Task: estimate the Boltzmann equation in r2SCAN, with Ga's mass set to 27 result for GaSiO3 in P-31m, trigonal (temperature: 600, mass of: Ga, mass: 27.0).
Answer: share of the lattice thermal conductivity that is tunnelling between modes at 600 K by the Boltzmann equation in r2SCAN, with one element's mass changed 3.31 %, share of the heat-carrying phonons' scattering that is by four-phonon collisions at 600 K by the Boltzmann equation in r2SCAN, with one element's mass changed 4.5 %, free path beyond which half of the heat is carried at 600 K by the Boltzmann equation in r2SCAN, with one element's mass changed 66.6 nm, lattice thermal conductivity along a at 600 K by the Boltzmann equation in r2SCAN, with one element's mass changed 29.93 W/(m K), lattice thermal conductivity along b at 600 K by the Boltzmann equation in r2SCAN, with one element's mass changed 29.93 W/(m K) and lattice thermal conductivity along c at 600 K by the Boltzmann equation in r2SCAN, with one element's mass changed 13.14 W/(m K)

Task: estimate the Boltzmann equation in r2SCAN, with O's mass set to 71 result for GaGeO3 in P-31m, trigonal (temperature: 600, mass of: O, mass: 71.0).
Answer: share of the lattice thermal conductivity that is tunnelling between modes at 600 K by the Boltzmann equation in r2SCAN, with one element's mass changed 6.00 %, share of the heat-carrying phonons' scattering that is by four-phonon collisions at 600 K by the Boltzmann equation in r2SCAN, with one element's mass changed 7.0 %, free path beyond which half of the heat is carried at 600 K by the Boltzmann equation in r2SCAN, with one element's mass changed 31.5 nm, lattice thermal conductivity along a at 600 K by the Boltzmann equation in r2SCAN, with one element's mass changed 8.82 W/(m K), lattice thermal conductivity along b at 600 K by the Boltzmann equation in r2SCAN, with one element's mass changed 8.82 W/(m K) and lattice thermal conductivity along c at 600 K by the Boltzmann equation in r2SCAN, with one element's mass changed 5.48 W/(m K)